compound & space group & theory & result \\
\hline
BaSr$_{2}$Ga$_{2}$Al$_{3}$ & P6$_{3}$/mmc & r2SCAN meta-GGA & bulk modulus B$_{0}$ 44 GPa \\
Pt$_{7}$InP$_{2}$ & I4/mmm & r2SCAN meta-GGA & average net Bader charge per Pt atom -0.26 e; average net Bader charge per In atom 1.15 e; average net Bader charge per P atom 0.34 e \\
V$_{7}$Fe$_{6}$ & R-3m & r2SCAN meta-GGA & smallest vanadium–vanadium separation d$_{min}$ 2.29 angstrom; smallest iron–iron separation d$_{min}$ 2.30 angstrom; distance between the nearest vanadium and iron atoms 2.40 angstrom \\
Y$_{2}$ScAl$_{6}$ & P6/mmm & r2SCAN meta-GGA & volume-normalised absorption cross-section of a small spherical particle in water over 400–700 nm 12 μm²/μm³; volume-normalised absorption cross-section of a small spherical particle in water over 700–1350 nm 5.1 μm²/μm³ \\